NiPt2Zr3Ge3 (P3m1), +0.5% biaxial strain in the (11-20) plane by DFT-PBEsol => calculated E_gap 0.8 eV
SnCaSr2O (P4/mmm) by BLYP (remark: without LO-TO splitting) => highest Γ-point phonon frequency 261 cm⁻¹
Ni6Fe6CoMn3 (I4mm) by DFT-r2SCAN => average DOS within approximately ±0.4 eV of the Fermi level 0.661 states/eV per atom, spin polarisation in the vicinity of the Fermi level -50.36 %, largest single-site spin moment (m_max) 3.608 Bohr magnetons
PbRbCl3 (R-3c) by DFT-r2SCAN => reciprocal of the direction-averaged inverse hole effective mass 0.330 m_e
Fe13Ge3 (Pm-3m), +1.5% uniaxial strain along [111] by PET-OMat-S (machine-learned potential) => strain energy 2.048 meV per atom, σ_uniaxial (tensile > 0) 3.601 GPa
Cu3Ag (Pmmn) by EAM (force field) => bulk modulus B0 112 GPa
TaK3SeTe3 (Cmc2_1), Cm order with 39% unlike pairs by DFT-HSE06 => configurational energy (R3m ordering taken as zero) 1.919 meV per atom
AlInZnZr (Pmmm) by DFT-HSE06 => calculated E_gap 0.0 eV
In2Ga6N (Fm-3m) by TM => calculated E_gap 0.0 eV
SrGa2 (P6/mmm) by DFT-PBEsol => formation enthalpy -0.5 eV atom⁻¹
V2YO6 (P-31m) by TPSS (remark: doubtful: it includes the strain energy of another functional's geometry) => formation enthalpy -2.7 eV atom⁻¹
HfTe2 (P6_3mc), +1.6% biaxial strain in the (0001) plane by WC => average DOS within approximately ±0.2 eV of the Fermi level 0.255 states/eV per atom
ZnAl5Sr4 (Amm2) by DFT-PBEsol (remark: doubtful: it relaxed to a cell whose proportions differ from the given one's by over 8%) => bulk modulus B0 27 GPa
Au2Ag6Bi (Immm), +0.75% shear strain between [100] and [001] by DFT-r2SCAN (remark: doubtful) => average DOS within approximately ±0.2 eV of the Fermi level 0.245 states/eV per atom
Hf3ZrS2Se6 (P3m1), on the lattice of Hf3TiS2Se6 by HSE06+D3(BJ) => calculated E_gap 0.9 eV
AlIn5N3Sb3 (Amm2) by DFT-PBEsol (remark: without LO-TO splitting) => highest Γ-point phonon frequency 647 cm⁻¹
CdSnO3 (R-3), on the lattice of MgSnO3 by DFT-PBEsol => arithmetic mean of the Voigt and Reuss shear moduli 47.80 GPa, Young's modulus E in the Hill approximation 134.1 GPa, C11 396.9 GPa, C12 281.0 GPa, C13 191.0 GPa
C12H4I4Te2S4 (P-1) by r2SCAN+D3(BJ) => calculated smallest valence-to-conduction band gap at the same k-point 0.770 eV
Zr2HfN (Immm) by PET-OMat-S (machine-learned potential) => V/N 18 A^3/atom
MgFePd6 (Cmmm) by DFT-r2SCAN => formation enthalpy -0.3 eV atom⁻¹
trirutile Bi2MgO6, +3% uniaxial strain along [110] by TM => strain energy 7.640 meV per atom, σ_uniaxial (tensile > 0) 6.695 GPa
In3Ga3As4Sb2 (P3m1) by PET-OMAD-S (machine-learned potential) => formation enthalpy -0.1 eV atom⁻¹
FeGe2F6 (P-1), -3% biaxial strain in the (001) plane, other dimensions held by vdW-DF-C09 => net spin moment 0.4 μB/atom
CrRb3Te4 (I-43m), -1.5% biaxial strain in the (001) plane by r2SCAN+rVV10 => net spin moment 0.1 μB/atom